Task: estimate the B2GP-PLYP-D3(BJ)//ωB97X-D3(BJ) result for the gas-phase ion-pair formation e⁻ + SiH2MeCl → SiH2Me⁺ + Cl⁻ + e⁻ (remark: not checked against measurements).
Answer: thermodynamic threshold energy at 0 K 8.51 eV

Task: estimate the PBE0-D3(BJ)//ωB97X-D3(BJ) result for the gas-phase dissociative electron attachment e⁻ + ZnEt2 → ZnEt + C2H5⁻ (remark: not checked against measurements).
Answer: thermodynamic threshold energy at 0 K 3.04 eV

Q: What does B2GP-PLYP-D3(BJ)//ωB97X-D3(BJ) give for the gas-phase dissociative electron attachment e⁻ + BH2(NEtMe) → BH(NEtMe)⁻ + H (remark: not checked against measurements)?
A: The thermodynamic threshold energy at 0 K is 4.65 eV.

Q: What does r2SCAN-D4//ωB97X-D3(BJ) give for the gas-phase dissociative electron attachment e⁻ + AlCl2(NH3) → AlCl2⁻ + NH3 (remark: not checked against measurements)?
A: The thermodynamic threshold energy at 0 K is -0.89 eV.

Q: What does CCSD(T)//ωB97X-D3(BJ) give for the dissociative attachment process e + SbI3 → I⁻ + SbI2 in the gas phase (remark: not checked against measurements)?
A: The thermodynamic threshold energy at 0 K is -0.96 eV.

Task: estimate the B2GP-PLYP-D3(BJ)//ωB97X-D3(BJ) result for the gas-phase dissociative ionization e⁻ + MoO(Me-amd)2 → MoO(Me-amd) + Me-amd⁺ (rearranged) + 2 e⁻ (Me-amd: N,N'-dimethylacetamidinato) (remark: not checked against measurements).
Answer: thermodynamic threshold energy at 0 K 13.04 eV

Task: estimate the B2GP-PLYP-D3(BJ)//ωB97X-D3(BJ) result for the gas-phase ion-pair formation e⁻ + SrO → Sr⁺ + O⁻ + e⁻ (remark: not checked against measurements).
Answer: thermodynamic threshold energy at 0 K 8.50 eV

Q: What does r2SCAN-D4//ωB97X-D3(BJ) give for the gas-phase dissociative ionization e⁻ + TeH(OMe) → TeH + OCH3⁺ (rearranged) + 2 e⁻ (remark: not checked against measurements)?
A: The thermodynamic threshold energy at 0 K is 9.25 eV.

Task: estimate the PBE0-D3(BJ)//ωB97X-D3(BJ) result for the gas-phase ion-pair formation e⁻ + MoCp2F → MoCpF⁺ + Cp⁻ + e⁻ (remark: not checked against measurements).
Answer: thermodynamic threshold energy at 0 K 8.13 eV

Task: estimate the ωB97M-V//ωB97X-D3(BJ) result for the gas-phase dissociative ionization e⁻ + ZnEt2(PMe3) → ZnEt2⁺ + PMe3 + 2 e⁻ (remark: not checked against measurements).
Answer: thermodynamic threshold energy at 0 K 8.53 eV

Q: What does B2GP-PLYP-D3(BJ)//ωB97X-D3(BJ) give for the dissociative attachment process e + AsF4 → F⁻ + AsF3 in the gas phase (remark: not checked against measurements)?
A: The thermodynamic threshold energy at 0 K is -1.94 eV.

Q: What does B2GP-PLYP-D3(BJ)//ωB97X-D3(BJ) give for the gas-phase dissociative electron attachment e⁻ + HfCl3(StBu) → HfCl2(StBu)⁻ + Cl (remark: not checked against measurements; a ground state's spin is unsure)?
A: The thermodynamic threshold energy at 0 K is 4.32 eV.